Calculated properties

* orthorhombic CrVO₄ (space group Cmcm, #63), temperature: 300: r²SCAN four-phonon (4ph) share of scattering among the phonons responsible for heat transport at 300 K from the Peierls–Boltzmann equation in r2SCAN 3.2 %, phonon mean free path at 50% cumulative lattice thermal conductivity at 300 K (BTE, r2SCAN) 76.4 nm
* D019 Fe₃Sn, temperature: 300: r²SCAN four-phonon (4ph) share of scattering among the phonons responsible for heat transport at 300 K from the Peierls–Boltzmann equation in r2SCAN 6.7 %, phonon mean free path at 50% cumulative lattice thermal conductivity at 300 K (BTE, r2SCAN) 11.0 nm
* Gd3GaO6 (space group R-3), temperature: 300: r²SCAN four-phonon (4ph) share of scattering among the phonons responsible for heat transport at 300 K from the Peierls–Boltzmann equation in r2SCAN 4.0 %, phonon mean free path at 50% cumulative lattice thermal conductivity at 300 K (BTE, r2SCAN) 75.8 nm
* Cd2FeSbO6 (space group P21/c), temperature: 300: r²SCAN four-phonon (4ph) share of scattering among the phonons responsible for heat transport at 300 K from the Peierls–Boltzmann equation in r2SCAN 13.7 %, phonon mean free path at 50% cumulative lattice thermal conductivity at 300 K (BTE, r2SCAN) 47.3 nm
* Y3CrO6 (space group R-3), temperature: 300, grain: 20: r²SCAN four-phonon (4ph) share of scattering among the phonons responsible for heat transport at 300 K from the Peierls–Boltzmann equation in r2SCAN 1.9 %, phonon mean free path at 50% cumulative lattice thermal conductivity at 300 K (BTE, r2SCAN) 125.9 nm
* Ge3Te4 (space group R-3m): r2SCAN+D4 four-phonon (4ph) share of scattering among the phonons responsible for heat transport at 300 K from the Peierls–Boltzmann equation in r2SCAN 9.9 %, phonon mean free path at 50% cumulative lattice thermal conductivity at 300 K (BTE, r2SCAN) 9.7 nm